Calculated properties

When Li₂GeF₆ (lithium hexafluorogermanate) in #150 is calculated with HSE06, the calculated E_g (direct) is 9.095 eV.

We ran rev-vdW-DF2 on PbSrPBr in #160 (+1.5% uniaxial strain along [1-100]) and found that its volume is 31.0 Å³/atom.

We ran HSE06 on Cs₄ZnCdSb₂H₂ in #6 (+1% uniaxial strain along [001], other dimensions held) and found that its calculated E_g is 1.87 eV.

When PdCoIn₄ in #123 is calculated with MS-PBEl, the calculated E_g is 0.00 eV.

We ran r2SCAN on CaCN2 in P63/mmc and found that its CBM effective mass is 0.60 m_e.

We ran HSE06 on Zn6Hg2S6TeSe in Imm2 (+1.6% biaxial strain in the (001) plane, other dimensions held) and found that its calculated E_g (direct) is 1.555 eV, its hole effective mass m_h* harmonically averaged over directions is 0.332 m_e, its E(ε) − E(0) is 4.644 meV/atom and its direction-averaged in-plane stress σ_ip (positive for tension) is 2.114 GPa.

When Fe3CoNi8 in Cmmm is calculated with mBEEF (remark: doubtful: it includes the strain energy of another functional's geometry), the heat of formation is -0.15 eV per atom.

We ran SevenNet-0 (machine-learned potential) on Nb₂Co₈NiTi in #156 and found that its VRH shear modulus G is 45.83 GPa, its VRH-averaged elastic modulus E is 127.5 GPa, its stiffness matrix element C11 is 278.2 GPa, its stiffness matrix element C12 is 166.4 GPa, its stiffness matrix element C13 is 147.5 GPa and its stiffness matrix element C33 is 271.9 GPa.